Task: estimate the r2SCAN+rVV10 result for the band of the bend of SH bonded to Hf (mixed with the bend of OH bonded to Hf and Si; one mode per cell) at the reacting site after the step O-Hf(OMe)3* + H2S → O-Hf(OMe)2(SH)* + MeOH (earlier: Hf(OMe)4 monomer binds at O-H and loses OMe as MeOH) on α-cristobalite SiO2(101) with 4.9 single silanols per nm² (1.6 nm² cell) (remark: such values missed their lab check in r2SCAN+rVV10; the product may have lower forms; less sure, as it couples to atoms that were held).
Answer: harmonic normal-mode frequency 535 cm-1

Q: What does PBEsol at r2SCAN's lattice give for the oxygen-oxygen pair (Oᵢ–Oᵢ) in monoclinic ZrO₂ in P2₁/c (charge -2, C1 symmetry, local vibrational mode: the only one, mainly a stretch of O-O) (remark: its lab check passed, but had no case like this)?
A: The mode frequency (harmonic) is 914 cm-1.

Task: estimate the DFT-PBEsol result for the band of the Ge-H stretch of GeH bonded to three Si (one mode per cell) at the reacting site before the step O-H* + MoO2Cl2 → O-MoO2Cl* + HCl on Si₀.₅Ge₀.₅(100) with each dimer bearing OH at its Si end and H at its Ge end, on alternating sides from dimer to dimer along the row (1.2 nm² cell) (remark: one random arrangement of the alloy).
Answer: harmonic normal-mode frequency 1985 cm-1

Q: What does rev-vdW-DF2 give for the band of the bend of CH bonded to two C and Co (mixed with the C-C stretch of CH bonded to two C and Co; the 4th highest in wavenumber of 6 such; 2 modes per cell) at the reacting site after the step CoCp(CO)2 → Co(C5H5)(CO)* + CO* on clean Ir(111) (1.0 nm² cell) (remark: such values missed their lab check in r2SCAN+rVV10; the product may have lower forms)?
A: The intensity-weighted centroid of the harmonic frequencies is 989 cm-1.

Task: estimate the r2SCAN+rVV10 result for a gain peak (mostly the symmetric B-H stretch of BH2 bonded to Si) in the infrared difference spectrum (after less before, reacting groups only, field normal to the surface, 20 cm-1 line width) of the step BH3(g) → BH2* + H* (at two neighbouring top atoms (bare Si and bare Si)) on Si(111) covered with hydrogen except at the reacting site (1.2 nm² cell) (remark: the product may have lower forms).
Answer: harmonic normal-mode frequency 2560 cm-1

Q: What does rev-vdW-DF2 give for the band of the C-C stretch of CH3 bonded to C (mixed with the rock of CH3 bonded to C; the 2nd highest in wavenumber of 4 such; one mode per cell) at the reacting site before the step O-SiH2(NHtBu)* + H2O → O-SiH2(OH)* + tBuNH2 (earlier: SiH2(NHtBu)2 binds at O-H and loses NHtBu as tBuNH2) on InGaZnO₄ (amorphous, surface OH: 6.9 nm⁻²) (1.2 nm² cell) (remark: such values missed their lab check in r2SCAN+rVV10; one small patch, and a learned potential made the glass)?
A: The harmonic normal-mode frequency is 895 cm-1.

Task: estimate the rev-vdW-DF2 result for the band of the bend of OH bonded to two Hf (the higher in wavenumber of 2 such; one mode per cell) at the reacting site before the step O-H* + AlEt3 → O-AlEt2* + C2H6 on hydroxylated m-HfO₂(1̄11) with 2.3 terminal and 2.3 bridging OH groups per nm² (1.3 nm² cell) (remark: such values missed their lab check in r2SCAN+rVV10).
Answer: harmonic normal-mode frequency 1079 cm-1

Q: What does r2SCAN+rVV10 give for a gain peak (mostly the antisymmetric deformation of CH3 bonded to In) in the infrared difference spectrum (after less before, reacting groups only, field normal to the surface, 20 cm-1 line width) of the step InMe3 → InMe2* + Me* on (2×2)-O/Ru(0001), 0.25 ML in hcp hollow sites (1.0 nm² cell) (remark: such values missed their lab check in r2SCAN+rVV10; the product may have lower forms)?
A: The harmonic normal-mode frequency is 1431 cm-1.

Q: What does RPBE at r2SCAN's lattice give for the arsenic-magnesium pair (As_Si–Mg_Si) in 4H-SiC in P6₃mc (4H polytype, charge -1, C1 symmetry, local vibrational mode: the 3rd highest of 5, mostly of atoms other than the defect's Mg, in a phonon gap) (remark: its lab check passed, but had no case like this; the structure may be metastable in r2SCAN)?
A: The mode frequency (harmonic) is 699 cm-1.

Task: estimate the r2SCAN+rVV10 result for a gain peak (mostly the symmetric C-H stretch of CH3 bonded to N) in the infrared difference spectrum (after less before, reacting groups only, field normal to the surface, 20 cm-1 line width) of the step N-H* + Hf(NMe2)4 → N-Hf(NMe2)3* + HNMe2 on β-Si3N4(10-10) with 4.5 NH2 and 4.5 NH per nm² (1.3 nm² cell) (remark: such values missed their lab check in r2SCAN+rVV10; the product may have lower forms).
Answer: harmonic normal-mode frequency 2923 cm-1

Task: estimate the DFT (r2SCAN) result for the boron-lithium pair (B_Ga–Li_Ga) in α-GaN (charge -2, C1 symmetry, local vibrational mode: the highest of 8 found about its light atoms, mainly a stretch of N-B) (remark: further local modes may be missing).
Answer: mode frequency (harmonic) 859 cm-1, harmonic wavenumber ν̃ after ¹¹B → ¹⁰B isotope substitution of the defect boron atom 882 cm-1 and harmonic LVM frequency for ¹⁵N instead of ¹⁴N at one nitrogen located 1.55 Å from the defect boron 851 cm-1

Q: What does PBEsol at r2SCAN's lattice give for the silicon-strontium pair (Si_Hf–Sr_Hf) in ordered Hf₀.₅Zr₀.₅O₂ in Pc (polar orthorhombic phase, Hf and Zr in alternate (001) planes, charge -2, C1 symmetry, local vibrational mode: the highest of 3) (remark: its lab check passed, but had no case like this)?
A: The mode frequency (harmonic) is 847 cm-1.

Q: What does DFT-PBEsol give for the band of the symmetric C-H stretch of CH3 bonded to Si (3 modes per cell) at the reacting site after the step SiMe3(NMe2) → SiMe3* + NMe2* on bare Ag(111) (1.2 nm² cell) (remark: such values missed their lab check in r2SCAN+rVV10; the product may have lower forms)?
A: The intensity-weighted centroid of the harmonic frequencies is 2915 cm-1.

Q: What does rev-vdW-DF2 give for the band of the Zn-O stretch of OH bonded to Mo and Zn (one mode per cell) at the reacting site after the step O-H* + MoO2Cl2 → O-MoO2Cl* + HCl on hydroxylated wurtzite ZnO(0001) surface at a bridging OH coverage of 5.6 nm⁻² (1.1 nm² cell) (remark: such values missed their lab check in r2SCAN+rVV10; the slab has an unscreened polarization field; the product may have lower forms)?
A: The harmonic normal-mode frequency is 336 cm-1.

Q: What does HSE06 at r2SCAN's lattice give for Ga on As's site next to N on As's site in zinc-blende GaAs in F-43m (charge -2, Cs symmetry, local vibrational mode: the highest of 3)?
A: The ω_harm (64-site cell, 1 k-point) is 493 cm-1.

Task: estimate the r2SCAN+rVV10 result for a gain peak (mostly the antisymmetric C-H stretch of CH3 bonded to Si) in the infrared difference spectrum (after less before, reacting groups only, field normal to the surface, 20 cm-1 line width) of the step SiMe3(NMe2) → SiMe3* + NMe2* on clean Al(111) (1.1 nm² cell) (remark: such values missed their lab check in r2SCAN+rVV10; the product may have lower forms).
Answer: harmonic normal-mode frequency 3073 cm-1

Task: estimate the PBEsol at r2SCAN's lattice result for the magnesium-nitrogen pair (Mg_In–N_P) in zinc-blende InP (charge -1, C3v symmetry, local vibrational mode: the highest of 4, mainly a stretch of Mg-N).
Answer: ω_harm (64-site cell, 1 k-point) 444 cm-1